First-principles data

Calculations on HfV3C4 [Pm-3m] with LDA yield an enthalpy of formation of -0.50 eV per atom. Calculations on NaTlS2 [P-6m2] with HSE06 yield an enthalpy of formation of -0.49 eV per atom. Calculations on Cs₂Mg₂SnTe₄ [C2/m, No. 12] with PBEsol yield an enthalpy of formation of -0.85 eV per atom. Calculations on NiMoF₆ [R3̄, No. 148] with r²SCAN+rVV10 yield an enthalpy of formation of -2.55 eV per atom. With r2SCAN, we obtain for In₃As₂ [P3̄m1, No. 164] an enthalpy of formation of -0.08 eV per atom. With RPA@r²SCAN, we obtain for Mg2AlB6 [R-3m] an enthalpy of formation of -0.17 eV per atom. With r²SCAN+D3(BJ), we obtain for BaBiPO6 [P312] an enthalpy of formation of -1.96 eV per atom. Calculations on MgV2Rh3 [P4/mmm] with rSCAN (remark: doubtful: it includes the strain energy of another functional's geometry) yield an enthalpy of formation of -0.46 eV per atom. Calculations on AgHg2BSe3S [Pmn21] with PET-MAD-S 1.6 (machine-learned potential) yield an enthalpy of formation of -0.23 eV per atom. Calculations on La₂RhGe [Amm2, No. 38] with PET-OMat-S (machine-learned potential) yield an enthalpy of formation of -0.79 eV per atom. With r²SCAN+rVV10, we obtain for In₃GaAlP₅ [R3m, No. 160] (remark: doubtful: it includes the strain energy of another functional's geometry) an enthalpy of formation of -0.42 eV per atom. With PBEsol, we obtain for NiAl₂ [Fm3̄m, No. 225] an enthalpy of formation of -0.44 eV per atom. Calculations on TiGa [Pnma] with r2SCAN yield an enthalpy of formation of -0.48 eV per atom. Calculations on InGa₄As₅ [I4̄m2, No. 119] with PET-OMat-S+D3(BJ) (machine-learned potential) yield an enthalpy of formation of -0.25 eV per atom. Calculations on MgZnSi2SbP3 [P1] with HSE06 yield an enthalpy of formation of -0.30 eV per atom. Calculations on MgPSe₃ [R3̄, No. 148] with mBEEF (remark: doubtful: it includes the strain energy of another functional's geometry) yield an enthalpy of formation of -0.68 eV per atom.